First-principles data

Compound & Space group & Case & Theory & Remark & Result \\
\hline
CaCu$_3$Ir$_4$O$_{12}$ & Im$\bar{3}$, no. 204 & neutral Ir-site vacancy, iridium-rich environment & r2SCAN & - & defect formation energy 1.65 eV \\
Sr$_3$Al$_2$As$_4$ & C2/c, no. 15 & Al interstitial, under the most favorable growth conditions for the defect & r2SCAN+rVV10 with HSE06 band edges & - & energy of formation for net charge +3 with the electron chemical potential at the VBM 0.06 eV; energy of formation for net charge +2 with the electron chemical potential at the VBM 0.85 eV; energy of formation for net charge +1 with the electron chemical potential at the VBM 1.77 eV; energy of formation for net charge 0 with the electron chemical potential at the VBM 2.98 eV; energy of formation for net charge -2 with the electron chemical potential at the VBM 5.76 eV; energy of formation for net charge -3 with the electron chemical potential at the VBM 7.68 eV \\
(111)-oriented C$_{10}$H$_{13}$O$_{11}$Pr surface & P$\bar{1}$, no. 2 & outermost layer H, subsurface H$_2$O & r2SCAN+rVV10 & - & surface energy σ 0.32 J m⁻² \\
BaTeS$_3$ & Pnma, no. 62 & S-site vacancy, 8d site (0.12, 0.51, 0.84), growth conditions most favorable to the defect & r2SCAN+rVV10 with HSE06 band edges & further charges may be stable & energy of formation for net charge +2 with the electron chemical potential at the VBM -0.90 eV; energy of formation for net charge +1 with the electron chemical potential at the VBM -0.11 eV; energy of formation for net charge 0 with the electron chemical potential at the VBM 0.74 eV \\